Task: estimate the r2SCAN+rVV10//rev-vdW-DF2 result for Al(C2H5)2Cl adsorbed on Al-terminated RuAl(100) (remark: the same calculation in rev-vdW-DF2 missed its lab check on binding energies).
Answer: harmonic-oscillator adsorption free energy at 10 Pa, 400 °C -0.09 eV

Q: What does r2SCAN+rVV10//rev-vdW-DF2 give for CH3CH2NCH2 on the Al-terminated (10-11) surface of Ni2Al3 (remark: the same calculation in rev-vdW-DF2 missed its lab check on binding energies)?
A: The harmonic-oscillator adsorption free energy at 10 Pa, 200 °C is -1.34 eV, the harmonic-oscillator adsorption free energy at 10 Pa, 300 °C is -1.06 eV and the harmonic-oscillator adsorption free energy at 10 Pa, 400 °C is -0.78 eV.

Task: estimate the optB88-vdW//rev-vdW-DF2 result for the cyclic adsorbate CH(SiCl3)CHCHCHCH on the Si termination of HfSi(210) (lattice constants a > c > b) (remark: the same calculation in rev-vdW-DF2 missed its lab check on binding energies).
Answer: harmonic-oscillator adsorption free energy at 10 Pa, 200 °C 0.09 eV, harmonic-oscillator adsorption free energy at 10 Pa, 300 °C 0.36 eV and harmonic-oscillator adsorption free energy at 10 Pa, 400 °C 0.63 eV

Task: estimate the r2SCAN+rVV10//rev-vdW-DF2 result for Al(acac)Cl2 adsorbed on Al/Cu-terminated η2-CuAl(001) (axes b < c < a) (acac: acetylacetonate) (remark: the same calculation in rev-vdW-DF2 missed its lab check on binding energies).
Answer: harmonic-oscillator adsorption free energy at 10 Pa, 200 °C -0.97 eV, harmonic-oscillator adsorption free energy at 10 Pa, 300 °C -0.65 eV and harmonic-oscillator adsorption free energy at 10 Pa, 400 °C -0.34 eV

Task: estimate the rev-vdW-DF2 result for atomic F adsorbed on Al/Cu-terminated θ-CuAl2(101) (remark: this method missed its lab check on binding energies).
Answer: harmonic-oscillator adsorption free energy at 10 Pa, 200 °C -4.47 eV, harmonic-oscillator adsorption free energy at 10 Pa, 300 °C -4.27 eV and harmonic-oscillator adsorption free energy at 10 Pa, 400 °C -4.07 eV

Task: estimate the RPBE//rev-vdW-DF2 result for SiH3CH3 on the Si-terminated (110) surface of Mo5Si3 (remark: the same calculation in rev-vdW-DF2 missed its lab check on binding energies; some starts fell apart, so it may be short-lived).
Answer: harmonic-oscillator adsorption free energy at 10 Pa, 200 °C 0.71 eV, harmonic-oscillator adsorption free energy at 10 Pa, 300 °C 0.96 eV and harmonic-oscillator adsorption free energy at 10 Pa, 400 °C 1.21 eV

Task: estimate the rev-vdW-DF2 result for Al(CH3)2Br adsorbed on the ZrAl3(110) surface, D0₂₃ structure, Al-terminated (remark: this method missed its lab check on binding energies; some starts fell apart, so it may be short-lived).
Answer: harmonic-oscillator adsorption free energy at 10 Pa, 200 °C -0.15 eV, harmonic-oscillator adsorption free energy at 10 Pa, 300 °C 0.13 eV and harmonic-oscillator adsorption free energy at 10 Pa, 400 °C 0.41 eV

Task: estimate the r2SCAN+rVV10//rev-vdW-DF2 result for MoOI2 adsorbed on Mo/Si-terminated tetragonal MoSi2(110) (remark: the same calculation in rev-vdW-DF2 missed its lab check on binding energies).
Answer: harmonic-oscillator adsorption free energy at 10 Pa, 200 °C -3.71 eV, harmonic-oscillator adsorption free energy at 10 Pa, 300 °C -3.38 eV and harmonic-oscillator adsorption free energy at 10 Pa, 400 °C -3.07 eV

Q: What does r2SCAN+rVV10//rev-vdW-DF2 give for RhCl(CO)2(ads) on Rh(100) (remark: the same calculation in rev-vdW-DF2 missed its lab check on binding energies; some starts fell apart, so it may be short-lived)?
A: The harmonic-oscillator adsorption free energy at 10 Pa, 200 °C is -3.20 eV, the harmonic-oscillator adsorption free energy at 10 Pa, 300 °C is -2.92 eV and the harmonic-oscillator adsorption free energy at 10 Pa, 400 °C is -2.65 eV.